Simulation summary

Q: What does PBEsol give for randomly placed N vacancies in Mo2N [I41/amd] (3.1 per 100 lattice sites, or 9% of the N sites) (remark: the perfect host distorts too; even the perfect host changes shape in PBEsol, so it may not keep this structure)?
A: The root-mean-square displacement of atoms from their ideal lattice positions is 0.08 Å and the largest principal strain against the perfect crystal at equal volume (in any cell, uncertain by up to 2 points) is 1.9 %.

Q: What does r²SCAN give for oxygen atom at a regular site near the amorphous HfO₂/amorphous In₃GaZn₂O₈ interface (0.7 Å into the amorphous In3GaZn2O8 from interface 2, total charge +1, reaction: O-H → H on another O, sought towards the channel's middle) (remark: one path at one site in one model; not checked against measurements)?
A: The energy barrier from the initial state to the transition state is 0.24 eV.

Q: What does r2SCAN-D4//ωB97X-D3(BJ) give for the gas-phase dissociation AlMe3(PH3) → AlMe2(PH3) + CH3 (remark: not checked against measurements)?
A: The bond cleavage energy at 0 K is 3.18 eV.

Q: What does harmonic transition-state theory on r2SCAN+rVV10//rev-vdW-DF2 give for the reaction HMe-amd* → Me-amd* + H* on Al-terminated RuAl(100) (HMe-amd: N,N'-dimethylacetamidine, Me-amd: N,N'-dimethylacetamidinate) (remark: the same calculation in rev-vdW-DF2 missed its lab check on barriers)?
A: The decadic logarithm of the forward rate coefficient in s⁻¹ at 200 °C is 7.4, the decadic logarithm of the forward rate coefficient in s⁻¹ at 300 °C is 8.6, the decadic logarithm of the forward rate coefficient in s⁻¹ at 400 °C is 9.5, the log10 kb (s⁻¹ per site, unit coverages) at 300 °C is 0.5 and the common logarithm of the reaction probability per molecule striking the surface from the gas at 300 °C is 0.0.

Q: What does DD-r2SCAN give for silver at an interstitial site (Agᵢ) in quartz (SiO₂) [P3₂21] (most stable configuration of each charge state) (remark: a doubtful state; not checked against measurements)?
A: The (-/+) CTL above the VBM is 7.52 eV, the ∂(ε(+1/-1) − E_VBM)/∂P is 86 meV/GPa and the pressure derivative of the (+1/-1) level depth below the conduction-band minimum is 43 meV/GPa.

Q: What does r²SCAN give for rock salt Al0.67Sc0.33N with In on 4.17% of the cation sites (stress-free, one quasi-random Al30Sc16In2N48 cell) (remark: not checked against measurements)?
A: The lattice parameter a is 4.248 Å.

Task: estimate the transition-state theory on optB88-vdW//r2SCAN+rVV10 result for bis(ethylcyclopentadienyl)ruthenium adsorbed on a full inhibitor layer of butylphosphonic acid (bound by BuPO3H2 → PC4H10O3* + ½ H2; 5.7 per nm²) on bare Ru(0001) slab (1.57 nm² supercell, gas pressure 10 Pa) (remark: not checked against measurements; the reference layer relaxed to a lower form; with estimated vibrations).
Answer: log₁₀ of the equilibrium fractional surface coverage of the undissociated molecule at 250 °C, reactions excluded -5.5

Q: What does B2GP-PLYP-D3(BJ)//ωB97X-D3(BJ) give for dissociative electron ionisation of an isolated AlCl₃(CO) molecule giving neutral AlCl₂(CO), Cl⁺ and 2 outgoing electrons (remark: not checked against measurements)?
A: The thermodynamic threshold energy at 0 K is 17.92 eV.

Q: What does r2SCAN+rVV10//rev-vdW-DF2 give for CH₂NH₂(ads) → CH₂NH(ads) + H(ads) on the Rh(111) surface (remark: the same calculation in rev-vdW-DF2 missed its lab check; the slab's lower magnetic state isn't used)?
A: The barrier height from the adsorbed reactant to the transition state is 1.28 eV.

Q: What does PBEsol give for the [1̄11] step on the (211) surface of Mo [Im3̄m] (vicinal (734), 15.5 Å terraces, step height 1 ML, no reconstruction, avg. over Mo sites with CN = 8 for r_cut = 3.25 Å)?
A: The z − z_bulk (z along the outward normal of the vicinal surface) is -0.18 Å, the average change from bulk in the lengths of bonds to neighboring atoms is -2.8 % and the occupied d-band center relative to the Fermi level is -2.20 eV.

Task: estimate the DD-r2SCAN result for silicon on the germanium site neighboring a vacancy on the germanium sublattice (Si_Ge–V_Ge) in rutile GeO₂ [P4₂/mnm] (most stable configuration of each charge state) (remark: not checked against measurements).
Answer: relaxation volume ΔV_rel of the -3 charge state, Fermi energy at the valence band edge 3.7 Å^3 and relaxation volume ΔV_rel of the -3 charge state, Fermi energy at the conduction band edge -21.3 Å^3

Task: estimate the PBEsol result for randomly placed N vacancies in HfN [Fm-3m] (5.8 per 100 lattice sites, or 12% of the N sites).
Answer: ρ 14.0 g/cc and volumetric strain with respect to the ideal crystal with an equal number of sites (error bar of at least 0.5 percentage points) -0.2 %